Computed values

Compound, Case, Theory, Remark, Result
AlN(10-10) with full NH2 coverage of the surface Al sites and full H coverage of the surface N sites (one per site), "reaction N-AlMe2* + NH2 → N-AlMe(NH2)* + Me (ligand's substitution by a radical; following N-H* + AlMe3 → N-AlMe2* + CH4; the grafted Al is bonded to one N and one NH2 of the surface), surface cell area 0.93 nm²", ωB97M-V//r2SCAN+rVV10, not checked against measurements, activation energy from the adsorbed state 1.07 eV; ETS relative to separated reactants 0.74 eV; reverse reaction barrier relative to the adsorbed product state 2.16 eV
"bare α-quartz SiO2(0001), closed by siloxane bridges", "etch step (*O)2SiF2 + HF(g) + HF(g) → (*O)SiF3 + *OH + HF(g) (HF breaking the Si-O back bond, with a second HF as the proton's relay; once the site has reacted with 2 HF), 1.44 nm² cell", HSE06-D3(BJ)//r2SCAN+rVV10 with a ωB97M-V cluster correction, r2SCAN+rVV10 missed its lab check on barriers, activation energy from the adsorbed state 0.96 eV; TS energy relative to isolated reactants 0.25 eV; activation energy of the reverse reaction starting from the adsorbed products 0.85 eV
"Ge(100)-(2×1), with one H on each dimer atom", "reaction Ge-H* + Ti(NMe2)4 → Ge-NMe2* + TiH(NMe2)3 (ligand's swap with surface hydrogen), 1.28 nm² cell", r2SCAN+rVV10, not checked against measurements; a lower path may exist, "activation energy from the adsorbed state 0.95 eV; ETS relative to separated reactants 0.30 eV; reverse barrier height with respect to an intermediate 0.19 eV; overall activation energy, largest rise from any state to a later one, with desorption included 1.50 eV"
"amorphous Si3N4 with F and NH surface densities of 4.3 and 4.3 nm⁻², respectively", "etch step (*N)2(*NH)SiF + HF(g) + NH3(g) → (*N)(*NH)SiF2 + *NH + NH3(g) (HF breaking the Si-N back bond (to *N), with NH3 as the proton's relay), site: Si, initial bonds: F 1.59 Å, N 1.69 Å, N 1.80 Å, N 1.84 Å, bond broken: 1.84 Å, cell area: 1.16 nm²", RPBE//r2SCAN+rVV10, "r2SCAN+rVV10 missed its lab check on barriers; its edge-sharing tetrahedra may be unusually reactive; one patch of a glass that a learned potential made; one site of one small amorphous model; the surface is metastable, as it has a lower form", "activation energy from the adsorbed state 0.74 eV; TS energy relative to isolated reactants -0.02 eV; activation energy of the reverse reaction starting from the adsorbed products 1.75 eV; overall activation energy (maximum energy rise from any state to any later state, desorption included) 0.74 eV"
"H-Si(100) surface (2×1, 1 H on each dimer atom)", "etch step (*Si)2(*SiH)Si• + CH2F2(g) → (*Si)2(*SiH)SiF + CH2F(g) (the dangling bond taking F from CH2F2), 1.18 nm² supercell", rev-vdW-DF2//r2SCAN+rVV10, r2SCAN+rVV10 missed its lab check on barriers; semilocal DFT tends to lower or remove radicals' barriers, "activation energy from the adsorbed state 0.81 eV; TS energy relative to isolated reactants 0.62 eV; activation energy of the reverse reaction starting from the adsorbed products 1.32 eV; overall activation energy (maximum energy rise from any state to any later state, desorption included) 0.81 eV"
(110)-oriented rutile TiO2 with a bare surface, "etch step NF3(g) → 2 F (each on 1 Ti) + NF (on 1 O), with the surface's Ti-O parted (NF3 breaking its N-F bond), surface unit cell of 1.15 nm²", rev-vdW-DF2//r2SCAN+rVV10, not checked against measurements; sensitive to the slab's thickness, "activation energy from the adsorbed state 0.46 eV; transition state energy with respect to the separated reactants 0.13 eV; reverse barrier 3.77 eV; overall barrier height, max(Ej − Ei) for state j after state i 0.46 eV"
amorphous WO3, "reaction W-O + HF → W-F + H-O of one molecule with one W-O bond, at the bond with the lowest transition state found", rev-vdW-DF2 on r2SCAN+rVV10 geometries, "barely checked against measurements; a learned potential made the glass; its cells are open ones, with large voids; probably about 0.2 eV too low, to judge by coupled cluster on molecules; the search is unsure in glasses with a metal; the molecule may have easier ways to react; the attacked bond doesn't fully break; a higher saddle may lie on the way", barrier to reaction from the molecule's energetically most favourable state beside the bond 0.05 eV
otherwise clean InSb(110), "reaction H* + H* → H2(g) (recombinative desorption) at two bonded surface atoms (In-H and Sb-H), 1.80 nm² cell", rev-vdW-DF2//r2SCAN+rVV10, r2SCAN+rVV10 missed its lab check on barriers, activation energy 1.02 eV; reverse reaction barrier relative to the adsorbed product state 1.51 eV